Calculated properties

[PBEsol] Zr2Ti3 (Cm), Nb substituting for Ti (site 2 of 6), 1 in 18: lattice parameter a = 10.96 angstrom, b-axis lattice constant = 3.091 angstrom, c lattice constant = 11.27 angstrom, mean dopant–neighbour distance over the 12 closest atoms = 2.990 angstrom, atomic volume change ΔΩ/Ω0 = 0.073 %